Calculated properties

r2SCAN meta-GGA run on amorphous phase of In-Ga-Zn-O with 5:1:6 cation stoichiometry, Zn atom (bonded to 4 O; 3.57 Å from the defect) at an O vacancy holding one H (charge -1; as H on metal; the missing O was bonded to 1 In, 1 Ga and 2 Zn; nearest metals Zn at 1.9 Å, Ga at 1.9 Å, In at 2.2 Å, Zn at 2.3 Å and Zn at 3.4 Å) (remark: not checked against measurements; a learned potential made the glass; it may ionize in a larger cell; metals trap two of the electrons, and in HSE06 such forms are almost never as stable as charge +1; without the cell's charged background, about 0.2 eV higher per unit of positive charge; with the core hole its sign may differ) finished: Zn 1s binding energy shift in the initial-state approximation, relative to the Zn mean in the pristine film = 0.21 eV, initial-state Zn 1s core-level shift (CLS) from the same atom's binding energy in the pristine structure = -0.03 eV